First-principles data

Q: What does r²SCAN+U give for the (31-1) facet of F4InV (space group C2/c) (top layer F, then F and F, from the bulk band edges)?
A: The CBM depth below vacuum is 4.08 eV.

Q: What does r²SCAN with HSE06 band edges give for Be on B's site in Lu3B5O12 (space group Pmna) (site 8i at 0.2 0.47 0.85, in the growth that favours it most) (remark: further charges may be stable)?
A: The formation energy for E_F in the middle of the band gap is -0.72 eV.

Q: What does HSE06 hybrid DFT give for N on the O site (N_O) in CdGaNO (space group Pca21)?
A: The E(0/1-) - E_VBM is 0.90 eV and the E_CBM - E(0/1-) is 0.76 eV.

Q: What does r2SCAN meta-GGA give for the (111) facet of Mo3NPd2 (space group P4132) (top layer Pd, then Mo3N)?
A: The work function Φ is 4.14 eV.

Task: estimate the r²SCAN+rVV10 on a learned potential's paths result for Cu migration by the interstitial mechanism in La3CuSiSe7 (space group P63) (charge: 1, path: the easiest).
Answer: migration barrier 0.16 eV

Task: estimate the r²SCAN+rVV10 result for the (010) facet of F7Sb2 (space group P21/m) (top layer F, then Sb, from the bulk band edges).
Answer: CBM depth below vacuum 3.63 eV

Q: What does HSE06 hybrid DFT give for a vacant W site (Va_W) in ZnWO4 (zinc tungsten oxide) (space group P2/c)?
A: The E(3-/6-) - E_VBM is 3.50 eV and the E_CBM - E(3-/6-) is 0.88 eV.

Task: estimate the r²SCAN with HSE06 band edges result for Mg on the Ga site (Mg_Ga) in GaMg2N4Sb (space group Pmn21) (remark: further charges may be stable).
Answer: E(0/1-) - E_VBM 0.72 eV and E_CBM - E(0/1-) 1.92 eV

Q: What does r2SCAN meta-GGA give for the (001) facet of Ag4Ca5Zn (space group P4/mmm) (top layer Ca, then Ag, Ca and Zn)?
A: The work function Φ is 2.98 eV.

Q: What does r²SCAN+rVV10 with HSE06 band edges give for Ce on Hg's site in MgHg3S4 (space group P-43m) (remark: further charges may be stable)?
A: The zero-phonon line for electron capture in charge state +2 is 1.10 eV, the Franck–Condon relaxation energy on electron trapping by the +2 charge state is 0.27 eV, the average phonon energy ⟨ħω⟩ for electron trapping at a defect of charge +2 is 37 meV, the lower bound on the Huang–Rhys factor S for electron capture in charge state +2 is 7.3, the classical ΔE_b for nonradiative electron capture at charge +2 is 0.63 eV and the peak photon energy emitted if electron capture by the +2 charge state is radiative is 0.83 eV.

Task: estimate the r²SCAN with HSE06 band edges result for La on the Ba site (La_Ba) in BaLa2O5Pt (space group P4/mbm).
Answer: ZPL energy for hole capture by the 0 charge state 2.83 eV, lattice reorganization energy λ (h⁺ capture, initial q = 0) 1.10 eV, average phonon energy ⟨ħω⟩ for hole trapping at a defect of charge 0 66 meV, lower limit of the Huang-Rhys parameter for hole capture at q = 0 16.8, crossing-point barrier for nonradiative multiphonon hole capture by the center in charge state 0 0.68 eV and emission peak energy for radiative hole capture in charge state 0 1.73 eV

Q: What does r2SCAN meta-GGA give for the (110) facet of anti-rutile dititanium nitride (top layer Ti, then Ti2N2)?
A: The Δz of surface Ti (positive away from the slab center) is -0.14 Å.

Q: What does HSE06 on a learned potential's paths give for Se_i diffusion in γ-diindium triselenide (path: the easiest)?
A: The migration barrier is 0.37 eV.

Q: What does r²SCAN+rVV10 give for the dilute limit of Ir doping in Te4Ti3 (space group C2/m) (remark: it replaces Te; with a chemical potential of -1.14 eV for the replaced atom)?
A: The enthalpy of solution from the pure element is 0.97 eV.

Task: estimate the HSE06 hybrid DFT result for a vacant Cl site (Va_Cl) in Al3Cl12Dy (space group P3112) (site 6c at 0.01 0.18 0.51) (remark: 4f levels left out).
Answer: E(1+/0) - E_VBM 3.71 eV, E_CBM - E(1+/0) 2.00 eV, E(0/1-) - E_VBM 3.73 eV and E_CBM - E(0/1-) 1.97 eV

Q: What does r2SCAN meta-GGA give for the (110) facet of Ga2MgSc (space group P4/mmm) (top layer half a layer of Ga, then ScMg)?
A: The surface formation energy is 1.30 J/m2.

Q: What does r2SCAN meta-GGA give for C on As's site next to a vacancy of As in cubic BAs (space group F-43m) (remark: C_As–v_As(-1) can rearrange into a lower defect; C_As–v_As(-2) can rearrange into a lower defect; at or just beyond a band edge in HSE06)?
A: The E(1-/2-) - E_VBM is 1.53 eV.

Task: estimate the r²SCAN+rVV10 with HSE06 band edges result for S at the P position (S_P) in Ba2GeP2 (space group P21/c) (site 4e at 0.24 0.6 0.66).
Answer: no. of unpaired electrons for defect charge +1 0.00, no. of unpaired electrons for defect charge 0 1 and no. of unpaired electrons for defect charge -1 0.00

Q: What does HSE06 hybrid DFT give for the (0001) facet of WSeS (tungsten sulfide selenide) (space group P-3m1) (top layer S, then W, from the bulk band edges)?
A: The ionisation energy is 5.59 eV.

Q: What does r²SCAN+rVV10 give for a configurationally random alloy of Ca4Bi0.467P1.533O (space group I4/mmm)?
A: The enthalpy of formation is -1.87 eV per atom.

Task: estimate the r2SCAN meta-GGA result for the (001) facet of O12Ru2ScSr6 (space group C2/m) (top layer O, then 2 O).
Answer: work function Φ 2.45 eV

Q: What does r²SCAN+rVV10 with HSE06 band edges give for C at the Sb position (C_Sb) in KSb (space group P21/c) (site 4e at 0.32 0.6 0.29)?
A: The no. of unpaired electrons for defect charge +1 is 0.00, the no. of unpaired electrons for defect charge 0 is 1 and the no. of unpaired electrons for defect charge -1 is 0.00.

Q: What does r2SCAN meta-GGA give for the (001) facet of BiCuO3 (space group Pnma) (top layer Bi (out of Bi2Cu2), then 2 O, O, BiCu2 (out of Bi2Cu2) and O, from the bulk band edges)?
A: The ionisation energy is 3.84 eV.

Task: estimate the HSE06 hybrid DFT result for the (0001) surface of LaSeF (space group P63/mmc) (ending in half a plane of LaF over Se, from the bulk band edges).
Answer: ionisation energy 4.62 eV